GGA-PBEsol predicts that triclinic C32H34N2O2Se2 (P-1) (remark: doubtful: it includes the strain energy of another functional's geometry) has a formation energy per atom of -0.1 eV per atom.
MACE-MPA-0 (machine-learned potential) gives AlBiO3 (P-3m1) a formation energy per atom of -1.8 eV per atom.